P63/mmc Cr2AlC(10-10) on C2/m BaBiO3(010)
functional: r2SCAN+rVV10
smallest cross-interface atomic separation: 1.62 Å
interface dipole barrier: -0.160 eV

cubic LaNi2(111) deposited on orthorhombic GeSe(100)
functional: r2SCAN+rVV10
smallest cross-interface atomic separation: 2.26 Å
interface dipole barrier: -0.774 eV

Pm-3m BaMoO3(100) on Pm-3m KMgF3(100)
functional: r2SCAN+rVV10
smallest cross-interface atomic separation: 2.02 Å
interface dipole barrier: -0.356 eV

cubic LaMg(110) deposited on tetragonal CuBSe2(101)
functional: r2SCAN+rVV10
smallest cross-interface atomic separation: 2.55 Å
interface dipole barrier: -0.752 eV

I4/mmm TiAl3(101) on Immm Sr2PdO3(001)
functional: r2SCAN+rVV10
smallest cross-interface atomic separation: 1.77 Å
interface dipole barrier: 1.99 eV

orthorhombic Cu2SnTe3(010) deposited on pyrochlore Ca2Ta2O7(110)
functional: r2SCAN+rVV10
smallest cross-interface atomic separation: 1.98 Å
interface dipole barrier: 0.189 eV

hexagonal Ti2AlC(0001) deposited on orthorhombic BaZnOS(010)
functional: r2SCAN+rVV10
smallest cross-interface atomic separation: 2.42 Å
interface dipole barrier: 1.39 eV

orthorhombic SrRuO3(010) deposited on monoclinic InGa3N4(010) [wurtzite (11-20)]
functional: r2SCAN+rVV10
smallest cross-interface atomic separation: 1.97 Å
interface dipole barrier: -0.0288 eV

hexagonal Pt2B(0001) deposited on trigonal SnSe2(0001)
functional: r2SCAN+rVV10
smallest cross-interface atomic separation: 2.39 Å
interface dipole barrier: 0.129 eV

bcc Mo(110) deposited on β-Lu2Si2O7(010), fit 2
functional: r2SCAN+rVV10
smallest cross-interface atomic separation: 2.25 Å
interface dipole barrier: 2.49 eV

P-6m2 WN(0001) on I-42d CuGaS2(110)
functional: r2SCAN+rVV10
smallest cross-interface atomic separation: 2.32 Å
interface dipole barrier: 0.946 eV

trigonal Ti6O(0001) deposited on orthorhombic CsS(010)
functional: r2SCAN+rVV10
smallest cross-interface atomic separation: 2.38 Å
interface dipole barrier: 0.865 eV

hexagonal Ti5Si3(10-10) deposited on HfO2(010) [Pbca]
functional: r2SCAN+rVV10
smallest cross-interface atomic separation: 2.01 Å
interface dipole barrier: -0.362 eV

orthorhombic PdGe(111) deposited on fluorite CaF2(111)
functional: r2SCAN+rVV10
smallest cross-interface atomic separation: 2.29 Å
interface dipole barrier: 0.599 eV

cubic Nb3Ge(111) deposited on hexagonal Si3N4(0001)
functional: r2SCAN+rVV10
smallest cross-interface atomic separation: 1.97 Å
interface dipole barrier: -1.48 eV

orthorhombic Pd7Se4(010) deposited on monoclinic HfS3(001)
functional: r2SCAN+rVV10
smallest cross-interface atomic separation: 2.31 Å
interface dipole barrier: -0.506 eV

fcc Al(110) deposited on monoclinic Ba3As14(010)
functional: r2SCAN+rVV10
smallest cross-interface atomic separation: 2.53 Å
interface dipole barrier: -0.210 eV

fcc Ag(111) deposited on tetragonal MnF2(101)
functional: r2SCAN+rVV10
smallest cross-interface atomic separation: 2.67 Å
interface dipole barrier: -0.0243 eV

TaN(11-20) [P-62m] deposited on rhombohedral LiNbO3(11-20)
functional: r2SCAN+rVV10
smallest cross-interface atomic separation: 1.99 Å

Fm-3m Li2Se(110) on P3221 SiO2(01-11)
functional: r2SCAN+rVV10
smallest cross-interface atomic separation: 1.79 Å

Pm-3m ScPt3(100) on Fm-3m RbF(100), fit 2
functional: r2SCAN+rVV10
smallest cross-interface atomic separation: 2.04 Å
interface dipole barrier: 4.13 eV

cubic TiIr3(110) deposited on orthorhombic Au2O3(010)
functional: r2SCAN+rVV10
smallest cross-interface atomic separation: 1.75 Å
interface dipole barrier: -2.01 eV

pyrite-type CuS2(110) deposited on hexagonal BaAgP(11-20)
functional: r2SCAN+rVV10
smallest cross-interface atomic separation: 2.07 Å
interface dipole barrier: 1.80 eV

hexagonal Pd2Ge(10-11) deposited on cubic Na2S(110)
functional: r2SCAN+rVV10
smallest cross-interface atomic separation: 2.40 Å
interface dipole barrier: 1.43 eV

trigonal TiSe2(0001) deposited on orthorhombic SnS(100)
functional: r2SCAN+rVV10
smallest cross-interface atomic separation: 3.29 Å
interface dipole barrier: 0.854 eV

I41/amd Mo2N(001) on Fm-3m MgO(100)
functional: r2SCAN+rVV10
smallest cross-interface atomic separation: 2.10 Å
interface dipole barrier: 2.41 eV

D03 Fe3Si(111) deposited on cubic BaF2(111)
functional: r2SCAN+rVV10
smallest cross-interface atomic separation: 1.92 Å
interface dipole barrier: 1.71 eV

P6/mmm AlB2(10-12) on Fdd2 Sr3P4(010)
functional: r2SCAN+rVV10
smallest cross-interface atomic separation: 1.92 Å
interface dipole barrier: 1.73 eV

bcc Mo(110) deposited on rhombohedral Tl2O(0001)
functional: r2SCAN+rVV10
smallest cross-interface atomic separation: 2.76 Å
interface dipole barrier: 0.897 eV

orthorhombic PtSi(101) deposited on cubic BP(110)
functional: r2SCAN+rVV10
smallest cross-interface atomic separation: 2.04 Å
interface dipole barrier: -0.145 eV

bcc Ta(110) deposited on rhombohedral IrF3(01-12), fit 4
functional: r2SCAN+rVV10
smallest cross-interface atomic separation: 2.13 Å
interface dipole barrier: -2.46 eV

A15 Nb3Te(110) deposited on monoclinic Ta2O5(100)
functional: r2SCAN+rVV10
smallest cross-interface atomic separation: 2.12 Å
interface dipole barrier: -0.907 eV